First-principles data

Ir8Ru2Fe (Cm); GGA-PBEsol (remark: not the ground state); average distance from Fe to its 12 nearest neighbors 2.671 angstrom; average distance from Ru to its 12 nearest neighbors 2.686 angstrom
CoAgCu5 (R3m), (11-20) surface, 6.5 Å film; GGA-PBEsol; γ_surf 1.69 J/m²
HgPbBaO2Br2 (Cm); HISS+SOC (remark: doubtful); hole effective mass (harmonic mean over directions) 4.181 m₀
Ni5Ge (C2/m); HISS; net magnetization 0.52 μ_B/atom
NbPo2H (R3m), free-standing 2D crystal, thickness 1 layer; rev-vdW-DF2; electron affinity χ 3.42 eV
Mg4Y3Cu2, (001) film, about 8 Å thick (on the ordered crystal's own axes), with Sc for the outermost Y; GGA-PBEsol; avg. NN distance r_NN 2.750 angstrom; thickness between the outermost atoms 5.225 angstrom; d_NN between a substituted site and the rest of the film 2.555 angstrom
Na2Li2Ta3NbTe8 (Cm); r²SCAN (remark: doubtful); CBM effective mass 0.50 m₀
wurtzite MgSe; rVV10; calculated width of the largest electronic gap close to E_F 2.486 eV; calculated E_LUMO − E_HOMO 2.486 eV; vs observed: MgSe (zincblende, F-43m): band gap 4.0 eV
Ca2MoN3 (P-1), (001) surface, 11.8 Å film; r²SCAN; γ_surf 0.96 J/m²
(010) Bi2SSe2 surface (Pnma), t_film = 4.1 Å; HSE; γ_surf 0.17 J/m²
Al5InAs5Sb (Pm); r²SCAN; a 5.817 angstrom; lattice parameter b 4.119 angstrom; c 12.38 angstrom
ZnCoRuTa (F-43m); SevenNet-0 (machine-learned potential); VRH shear modulus G 38.07 GPa; Hill Young's modulus E_H 107.5 GPa; elastic constant C11 236.5 GPa; elastic constant C12 187.8 GPa; elastic constant C44 51.31 GPa; isotropic Poisson ratio (VRH) 0.412
(100) FeTlSe2 surface (C2/m), t_film = 10.3 Å; HISS (remark: not the ground state; doubtful); ionization potential 4.52 eV
Sn2CN2O (Pccn), Br substituting for O, 1 in 8; DD-r2SCANH (remark: doubtful); calculated width of the largest electronic gap close to E_F 1.411 eV
(100) Ti3Nb2C5 surface (C2/m), t_film = 8.9 Å; v2-sregTM; density of states within about 0.2 eV of the Fermi energy 0.344 states/eV per atom
(101) FePdOTe surface (P4/nmm), t_film = 7.0 Å; GGA-PBEsol; electron work function 4.62 eV
Ni2HfB2 (I4/mmm), point defect Ni_B^{0}, relative to the pure elements, supercell of 25 atoms; r²SCAN; E_f 1.93 eV
Zn2SrK2Se2S2 (Cm); r²SCAN; CBM effective mass 0.29 m₀
Ag3Sc2 (I4/mmm); HISS; density of states within about 0.4 eV of the Fermi energy 0.448 states/eV per atom
(110) Ga2AuPtLa surface (P4/nmm), t_film = 8.7 Å; LDA; electron work function 4.19 eV
Zr6HfC2N5 (Imm2), point defect B_C (next to 2 Hf and 4 Zr), 1 in every 4 substituted; HSE; density of states within about 0.4 eV of the Fermi energy 0.230 states/eV per atom
U2S3OCl4 (R3m); HSE06+D3(BJ); CBM effective mass 4.41 m₀
Bi5Sn2Sr4 (P-1), point defect Vac_Sn^{0}, supercell size: 33 atoms; r²SCAN; mean outward displacement of first-shell atoms from the defect site -0.065 angstrom; maximum host-atom displacement Δr_max 0.359 angstrom
Mo3TaSe6Te2 (P1), point defect Vac_Se^{0} (site 5 of 6), relative to the pure elements, supercell of 24 atoms; rVV10; E_f 2.54 eV
(10-10) SrBa2S3 surface (P-3m1), t_film = 3.8 Å; r²SCAN; electron affinity χ 1.67 eV
AlAgS2 (P3m1), point defect Te_Ag, 1 in every 9 substituted; optB88-vdW; calculated width of the largest electronic gap close to E_F 1.320 eV; calculated E_LUMO − E_HOMO 0.000 eV; vs observed: undoped AlAgS2 (chalcopyrite, I-42d): band gap 3.13 eV
CoNaK2N6O12 (Fm-3), point defect Vac_O^{0}, relative to the pure elements, supercell of 44 atoms; r²SCAN; E_f 2.10 eV
Ba2Cu3BiO6 (P4/mmm), (101) surface, 3.7 Å film; r2SCAN+rVV10; electron work function 3.79 eV
NiPdSr6 (P-31c), point defect Pt_Pd, 1 in every 4 substituted; GGA-PBEsol; calculated E_LUMO − E_HOMO 0.000 eV
(10-11) W4Nb3 surface (R-3m), t_film = 7.7 Å; WC (remark: doubtful: it includes the strain energy of another functional's geometry); γ_surf 3.76 J/m²
InSb2Te2Se2 (P2/m); MS1 (remark: doubtful: it includes the strain energy of another functional's geometry); formation energy -0.17 eV per atom
AgScP2Se6 (P-31c), free-standing 2D crystal, 3 ML; r2SCAN+D3(BJ)-ATM; ionization potential 5.89 eV